First-principles data

Q: What does r2SCAN on HSE06 geometries give for Be on Ga's site next to P on N's site in wurtzite GaN (P63mc) (charge 0, spin 1/2, about Cs symmetry)?
A: The total spin population on the Be atoms is 0.06 electrons, the total spin population on the Ga atoms is 0.05 electrons, the total spin population on the N atoms is 0.47 electrons and the total spin population on the P atoms is 0.43 electrons.